DFT results

LiH3S2 (space group C2/m) by PBEsol+D3 -> highest zone-center phonon frequency of the computed cell 2533 cm⁻¹
CsLiCdSe2 (space group I-4m2) by HSE06 hybrid DFT (remark: doubtful: two programs disagree under PBEsol) -> highest zone-center phonon frequency of the computed cell 325.7 cm⁻¹
lime (calcium oxide) by r2SCAN+D4 -> highest zone-center phonon frequency of the computed cell 399.9 cm⁻¹
zinc-blende magnesium telluride by SG4 -> highest zone-center phonon frequency of the computed cell 280.9 cm⁻¹
monoclinic molybdenum triiodide (MoI$_3$) (space group C2/m, monoclinic) by rVV10 -> highest zone-center phonon frequency of the computed cell 227.6 cm⁻¹, largest on-site spin moment 1.763 μ_B
wurtzite-stannite copper cadmium germanium sulfide (space group Pmn2$_1$, orthorhombic) by PET-OMat-S (machine-learned potential) -> highest zone-center phonon frequency of the computed cell 366.0 cm⁻¹
LaCuZn2Ge (space group Fmm2) by PET-MAD-S 1.6 (machine-learned potential) -> highest zone-center phonon frequency of the computed cell 228.5 cm⁻¹
orthorhombic NiCu$_2$Al$_3$ (space group Imma, orthorhombic) by EAM (force field) -> highest zone-center phonon frequency of the computed cell 312.8 cm⁻¹, enthalpy of mixing ΔH$_{mix}$ from the P6/mmm end members AlCu and AlNi 2.577 meV/atom